Calculated properties

With RPBE on r²SCAN+rVV10 geometries, we obtain for a wurtzite-type Al0.67Sc0.33N(0001) capacitor with Ti-terminated TiN(111) electrodes at zero bias (8 cation planes thick, ordered alloy with zigzag chains of the rarer cation, rock-salt TiN strained to fit the film, abrupt single-domain model, polarized from bottom to top, with one added N atom in the layer of cation plane 3 from the bottom, one per 55 Å², neutral cell) (remark: not checked against measurements; the electrode is strained by up to 5.6%) a formation energy of the added N, relative to N2 at 0 K, uncorrected of 2.83 eV.